Simulation summary

According to PBE0-D3(BJ)//ωB97X-D3(BJ), the gas-phase DEA pathway of GeH2(CO) with GeH2⁻ as the ionic fragment and CO as the neutral fragment (remark: not checked against measurements) has a thermodynamic energy threshold E_thr at 0 K of -0.24 eV.